orthorhombic Au3 Ba1 In3 [Pmmn]
functional: PBEsol
density of states within about 0.4 eV of the Fermi level: 0.393 states/eV per atom
Poisson's ratio (Hill average): 0.349
longitudinal speed of sound in a polycrystal: 3.088 km/s
transverse speed of sound in a polycrystal: 1.486 km/s
elastic Debye temperature: 173.6 K

orthorhombic Al1 In5 [Cmmm]
functional: PBEsol
remark: doubtful
density of states within about 0.4 eV of the Fermi level: 0.472 states/eV per atom

trigonal Ni2 P2 Ta1 [P-3m1]
functional: PET-OMat-S (machine-learned potential)
shear modulus (Hill average): 60.67 GPa
Young's modulus (Hill average): 164.0 GPa
elastic constant C11: 277.4 GPa
elastic constant C12: 136.7 GPa
elastic constant C13: 136.1 GPa
elastic constant C33: 286.8 GPa

rhombohedral Au3 S1 Se3 Ta1 [R3m]
functional: r²SCAN
bulk modulus: 34 GPa